Calculated properties

* Hf<sub>2</sub>Os<sub>4</sub>SiSn(312) surface in P4/mmm: r2SCAN surface energy 2.6 J/m2
* NiPd<sub>4</sub>(130) surface in I4/m: r2SCAN surface energy 1.8 J/m2
* K<sub>4</sub>O<sub>5</sub>Pt(20-3) surface in C2: r2SCAN surface energy 0.3 J/m2
* Al<sub>3</sub>Ba<sub>6</sub>IrO<sub>15</sub>Sc<sub>2</sub>(10-10) surface in P-6m2: r2SCAN (remark: may be polar) surface energy 1.1 J/m2
* ordered In<sub>0.5</sub>Al<sub>0.5</sub>F<sub>2</sub>(010) surface in Pnma: r2SCAN (remark: may be polar) surface energy 1.6 J/m2
* Al<sub>2</sub>NTi<sub>2</sub>(0001) surface in P-3m1: r2SCAN surface energy 1.0 J/m2
* τ7-Al<sub>3</sub>Fe<sub>2</sub>Si<sub>3</sub>(001) surface, treated as non-magnetic: r2SCAN surface energy 1.8 J/m2
* HfMo<sub>7</sub>(110) surface in C2/m: r2SCAN surface energy 3.2 J/m2
* Al<sub>4</sub>As<sub>6</sub>Ga<sub>3</sub>Sb(172) surface in Imm2: r2SCAN surface energy 0.8 J/m2
* cesium dititanate(111) surface in C2/m: r²SCAN+U+rVV10 surface energy 0.6 J/m2
* Ba<sub>16</sub>GdO<sub>40</sub>Sc<sub>15</sub>(201) surface in Pm: r2SCAN surface energy 0.8 J/m2
* CrAl2C2 in C2, (20-1) surface: r2SCAN surface energy 1.8 J/m2
* beta-copper(II) pyrovanadate(001) surface in C2/c: r²SCAN+U+rVV10 surface energy 0.8 J/m2
* As<sub>4</sub>BrC<sub>12</sub>F<sub>31</sub>N<sub>12</sub>(001) surface in P1: r²SCAN+rVV10 surface energy 0.1 J/m2
* tantalum monoboride(001) surface in Pnma: r2SCAN surface energy 3.5 J/m2
* Cs2Zn3S4 in Ibam, (010) surface: r2SCAN surface energy 0.3 J/m2